BLYP predicts that BaTa2S6 (P-31m) has a volume of 28.5 Å³/atom. DFT (LDA) predicts that CuScSi (P6_3/mmc) (+0.8% isotropic strain within the (0001) plane) has a volume of 15.2 Å³/atom.